Computed values

CdI2-type silicon(IV) sulfide
functional: DFT-LDA
remark: doubtful: it includes the strain energy of another functional's geometry
energy relative to the Ibam phase: -17.69 meV atom⁻¹